Computed values

| crystal | symmetry | method | maximum n-type thermoelectric figure of merit at 600 K (κL scaled from 300 K) |
|---|---|---|---|
| BaGa2SiSe6 | P1 | derived from AMSET without the carriers' screening of phonons (r2SCAN's bands fitted to HSE06's, with spin-orbit coupling), and from the phonons' Boltzmann equation (r2SCAN) | 0.52 |
| Pb2Bi2Te4S | P-3m1 | derived from AMSET without the carriers' screening of phonons (r2SCAN's bands fitted to HSE06's, with spin-orbit coupling), and from the phonons' Boltzmann equation (r2SCAN+rVV10) | 0.73 |
| chalcopyrite ZnGeP2 | I-42d | derived from AMSET without the carriers' screening of phonons (r2SCAN's bands fitted to HSE06's, with spin-orbit coupling), and from the phonons' Boltzmann equation (r2SCAN) | 0.188 |
| Bi2OS2 | C2/m | derived from AMSET without the carriers' screening of phonons (r2SCAN's bands fitted to HSE06's, with spin-orbit coupling), and from the phonons' Boltzmann equation (r2SCAN+rVV10) | 0.318 |